NiB (I4_1/amd, tetragonal) | r2SCAN meta-GGA | shear modulus 114 GPa | Young's modulus 300 GPa
Ti3PtB4 (Pmmm, orthorhombic) | DFT (PBE) | shear modulus 176.9 GPa | Young's modulus 423 GPa
KYF4 (Cmcm, orthorhombic) | r2SCAN meta-GGA | shear modulus 18 GPa | Young's modulus 45 GPa
MnRhAs (P-62m) | r2SCAN meta-GGA | shear modulus 53 GPa | Young's modulus 141 GPa
Au2In2Bi (P-3m1, trigonal), no spin | r2SCAN meta-GGA | shear modulus 9 GPa | Young's modulus 26 GPa